Computed values

Crystal, Case, Method, Remark, Result
C54-TiSi2, "O(i) diffusion, path: the lowest for long-range travel along one line", r²SCAN, not checked against measurements, migration barrier 0.48 eV
"model native oxide of Cu: Cu2O(100), bridging OH coverage 5.6 per nm²", "reaction O-H* + HfCl4 → O-HfCl3* + HCl at a full inhibitor layer of acetic acid (bound by AcOH + OH* → C2H3O2* + H2O; 5.6 per nm²), less one molecule per cell,, 1.43 nm² cell, gas at 10 Pa", transition-state theory on rev-vdW-DF2//r²SCAN+rVV10, not checked against measurements; an unconfirmed saddle; with estimated vibrations, Arrhenius activation energy of the reaction from the adsorbed state (250 °C) 1.30 eV; log10 of the rate constant of the reaction from the adsorbed state in s⁻¹ (250 °C) 0.6; log10 of the reaction probability per collision (250 °C) -3.5
amorphous In-Zn oxide (In:Zn = 2:1), "In atom (bonded to 5 O at 2.01 to 2.26 Å), defect-free, quenched sample 2", r²SCAN, "such values missed their lab check, which had only other elements; a learned potential made the glass; the sign means little, as η is near 1", quadrupole coupling C_Q of ¹¹⁵In -273 MHz; field-gradient asymmetry η 0.97
subsurface interstitial O under the Rh(111) surface, "the most weakly bound atom of an adsorbed layer of 5.3 O atoms/nm² (3 per cell), with the others left on the surface, most stable site 2.15 to 4.3 Å deep", rev-vdW-DF2, -, height of O above the clean surface's top atoms -3.58 Å; distance from O to the nearest Rh 1.92 Å; distance from O to the nearest other O of the layer 5.28 Å; Bader charge of O -0.81 e
a-InZnO (In:Zn = 1:2), "O atom (bonded to 2 In and 2 Zn; 2.92 Å from the defect) at an O vacancy holding two H (charge +2; as one H on metal and a hydroxyl; the missing O was bonded to 2 In and 2 Zn; nearest metals Zn at 2.0 Å, In at 2.1 Å, In at 2.6 Å, Zn at 3.0 Å and Zn at 3.0 Å)", r²SCAN, such values missed their lab check; a learned potential made the glass, quadrupole coupling C_Q of ¹⁷O 0.97 MHz; field-gradient asymmetry η 0.80
one Bi atom on free-standing pristine monolayer 1T-ZrS2, where it lands, r²SCAN+rVV10, this method missed its lab check, distance from the sheet's mid-plane 3.10 Å
the reaction RuO(cymene)* → RuO* + cymene* on Ru(10-15), cymene: p-cymene, RPBE//rev-vdW-DF2, this method puts whole depositions too far uphill; a bond is so stretched that an adsorbate may be little more than its pieces, reaction energy (each species adsorbed separately) -0.44 eV
gas-phase dissociative ionization e⁻ + SiCl2(OtBu) → SiCl(OtBu)⁺ + Cl + 2 e⁻, -, B2GP-PLYP-D3(BJ)//ωB97X-D3(BJ), not checked against measurements, thermochemical threshold energy at 0 K 11.34 eV
amorphous organosilicate dielectric (SiCOH) averaging 0.33 methyl groups per silicon atom (simulated as Si30C10O55H30), "reaction Si-CH3 + NH3 → Si-NH2 + CH4 of one molecule with one Si-CH3 bond, at one 1.84 Å bond picked for a low transition state, with the attacked Si bonded to 3 O and 1 C, and the leaving C to 3 H and 1 Si at angles of 107°, 113° and 114° to the bond, before the molecule comes", r²SCAN+rVV10, the glass is a bond-switching model, Bader charge of the attacked Si 3.15 e; Bader charge of the leaving C -0.79 e
bare W(110), "reaction [C4H12NSi]* + Mo(NMe2)4 → NMe2* + [C4H12NSi]Mo(NMe2)3* (Mo(NMe2)4 = tetrakis(dimethylamido)molybdenum) at a full inhibitor layer of bis(dimethylamino)dimethylsilane (bound by SiMe2(NMe2)2 → SiC4H12N* + C2H6N*; 1.3 per nm²), 1.48 nm² cell", rev-vdW-DF2//r²SCAN+rVV10, "not checked against measurements; from a constrained structure, not a true saddle", transition-state energy (relative to the separated reactants) 3.30 eV; activation barrier (from the adsorbed state) 3.87 eV
InGaZnO4 (R3m) with Zr on 4% of the Ga sites (4.9×10²⁰ cm⁻³), "crystal with Ga and Zn in separate layers, periodic array of neutral dopants, at the undoped r2SCAN lattice, no spin-orbit coupling", LAK on r²SCAN geometries, the same calculation in HSE06 missed its lab check, Fermi level above the valence band edge 2.767 eV; rise of the absorption edge 0.791 eV; optical effective mass of the electrons 0.365 m_e; unscreened plasma energy 1.36 eV
the gas-phase ion-pair formation e⁻ + Ru(allyl)2(cod) → Ru(allyl)(cod)⁺ + allyl⁻ + e⁻, "cod: 1,5-cyclooctadiene", r²SCAN-D4//ωB97X-D3(BJ), not checked against measurements, thermochemical threshold energy at 0 K 8.02 eV
the (0001) twin boundary in WC-type MoP, -, RPBE, not checked against measurements, work of separation 4.94 J/m²
adlayer of MoCp on Mo(321), 1.11 nm² cell, r²SCAN+rVV10//rev-vdW-DF2, not checked against measurements; at best metastable in rev-vdW-DF2; lies above a mixture of thinner and denser layers in rev-vdW-DF2, "mean formation energy per adsorbate (5.4 per nm², against Mo(s), CH4(g) and H2(g)) 6.48 eV"
underdense amorphous InGaZnO4 of density 5.53 g/cm³, "O atom (bonded to 2 Ga and 1 Zn at 1.83 to 1.99 Å), defect-free, quenched sample 6", HSE06 on r²SCAN geometries, such values missed their lab check; a learned potential made the glass, quadrupole coupling C_Q of ¹⁷O 4.88 MHz
"bare Si(100), with buckled dimers (p(2×2))", "reaction SiCl4 → SiCl3* + Cl* (dissociative adsorption), 1.18 nm² cell", HSE06-D3(BJ)//r²SCAN+rVV10, "its k-points omit Γ, so the gap may be too wide", "calculated gap of the thin slab with its surface states (before the step) 0.80 eV; highest occupied level of the slab (before the step, relative to vacuum) -5.50 eV; lowest unoccupied level of the slab (before the step, relative to vacuum) -4.70 eV; calculated gap of the thin slab with its surface states (at the transition state) 0.83 eV; calculated gap of the thin slab with its surface states (with the products adsorbed) 0.70 eV"